La2SrGeN4 (Cmcm, no. 63) was studied in DFT-r2SCAN, where its CBM effective mass equals 0.44 mₑ.

Al4P6S18 (C2, no. 5) was studied in r²SCAN+rVV10, where its CBM effective mass equals 0.74 mₑ.

Cs2PaCl6 (Fm-3m) was studied in r²SCAN+rVV10, where its CBM effective mass equals 10.00 mₑ.

Within DFT-r2SCAN, Nd6N3S4Cl (Pnma, no. 62) is found to have a CBM effective mass of 1.60 mₑ.

Within r²SCAN+rVV10, C11H12Cl2N2OS2 (P-1, no. 2) is found to have a CBM effective mass of 9.50 mₑ.

Zr2Se3S (Pmn21, no. 31) was studied in r²SCAN+rVV10, where its CBM effective mass equals 0.81 mₑ.

Tl3PuS3 (P21/m) was studied in r²SCAN+rVV10, where its CBM effective mass equals 0.35 mₑ.

Ti2Na2As2O (I4/mmm, no. 139) was studied in DFT-r2SCAN, where its CBM effective mass equals 0.93 mₑ.

NpCm2N4 (Pbam) was studied in DFT-r2SCAN, where its CBM effective mass equals 0.86 mₑ.

Within r²SCAN+rVV10, C5H11Cl2N3 (P21, no. 4) is found to have a CBM effective mass of 3.80 mₑ.

Rb2MoO4 (Pnma) was studied in DFT-r2SCAN, where its CBM effective mass equals 10.00 mₑ.

LiK2AsO4 (C2/m, no. 12) was studied in DFT-r2SCAN, where its CBM effective mass equals 0.52 mₑ.